Calculated properties

Calculations on Sn4As3 (space group R-3m) with phonons alone in r2SCAN, at 300 K yield a mean free path of conduction electrons at 300 K with the r2SCAN meta-GGA of 9.3 nm.
With phonons alone in r2SCAN, at 300 K, we obtain for Sc3AsS2 (space group Immm) a mean free path of conduction electrons at 300 K with the r2SCAN meta-GGA of 5.4 nm.
With phonons alone in r2SCAN, at 300 K, we obtain for YPd2Al3 (space group P6/mmm) a mean free path of conduction electrons at 300 K with the r2SCAN meta-GGA of 10.7 nm.
With phonons alone in r2SCAN, at 300 K, we obtain for Nb3Os (space group P4/mmm) a mean free path of conduction electrons at 300 K with the r2SCAN meta-GGA of 17.2 nm.
Calculations on Ti2AsPo2 (space group R-3m) with phonons alone in r2SCAN, at 300 K yield a mean free path of conduction electrons at 300 K with the r2SCAN meta-GGA of 4.2 nm.
With phonons alone in r2SCAN, at 300 K, we obtain for Li2PdAg3 (space group P-3m1) a mean free path of conduction electrons at 300 K with the r2SCAN meta-GGA of 31.0 nm.
Calculations on Ta2TcOs (space group Fm-3m) with phonons alone in r2SCAN, at 300 K yield a mean free path of conduction electrons at 300 K with the r2SCAN meta-GGA of 4.2 nm.
With phonons alone in r2SCAN, at 300 K, we obtain for La2Mg2BeSi3 (space group Amm2) a mean free path of conduction electrons at 300 K with the r2SCAN meta-GGA of 8.2 nm.